Formula; Space group; Method; Remark; Formation energy [eV per atom]
Cd2HgSeTe2; No. 36; PET-OMat-S (machine-learned potential); -; -0.4
BaWN3; No. 12; r2SCAN+SOC; doubtful: it includes the strain energy of another functional's geometry; -0.8
Sr4Ti2MoRuO12; No. 139; PBEsol; -; -2.8
Ca2OS; No. 59; r²SCAN; -; -2.8
CrTi2ZrN4; R3m; SevenNet-0 (machine-learned potential); -; -1.4
IrPS3Se; No. 12; r2SCAN+D3(BJ); -; -0.4
Sc4GeAs2Se; No. 10; TM; doubtful: it includes the strain energy of another functional's geometry; -1.4
Sr4PoS3; No. 221; PBEsol; -; -1.9
SrPt2GaAl; No. 119; PBEsol; -; -0.9
Ag5Cu; No. 38; PBEsol; -; 0.1
CoNiAs; P-62m; AM05; doubtful: it includes the strain energy of another functional's geometry; -0.2
ordered PdGe0.5Si0.5; No. 99; r2SCAN+rVV10; doubtful: it includes the strain energy of another functional's geometry; -0.4
BaMgZn2Ga2; No. 164; r2SCAN+SOC; -; -0.3
CaPd3Au2; P6/mmm; r²SCAN; -; -0.5
HfTaNiSi2; No. 12; HSE06; doubtful: it includes the strain energy of another functional's geometry; -0.8
LaNi2GeSb; No. 129; r²SCAN; -; -0.8